formula, symmetry, system, theory, remark, DOS near EF (about ±0.4 eV) [states/eV per atom]
Si2CGe, Pm, "neutral Si vacancy (site 3 of 8), 32-atom cell", hybrid DFT (HSE06), -, 0.151
ordered CaPd2Sn0.5Si1.5, "P-4m2, No. 115", "Ge_Si defect (5-fold site), 1 of 12 replaced", HISS, -, 0.357
ordered MgIn4.5Ga0.5, "P4/mmm, No. 123", -, DFT-LDA, -, 0.427
Ti3Se4, "P63/m, No. 176", "Ag_Ti defect, 1 of 12 replaced", hybrid DFT (HSE06), "doubtful: the average over energy may be far from the value at the Fermi level itself, and can even change the other way", 0.383
Ti4Cu3O12, Im-3, -, DFT (PBEsol), -, 0.296
RuRhNiAl3, "P4mm, No. 99", "Pb_Al defect (next to 6 Al, 4 Ni and 4 Ru), doped with 8.33% lead", DFT (r2SCAN), -, 0.303
AgAu5, P-1, -, DFT (r2SCAN), -, 0.255
Y2PdAu3Ga4, "P-4m2, No. 115", "Pd_i^0 defect, 30 atoms/cell", DFT (r2SCAN), -, 0.418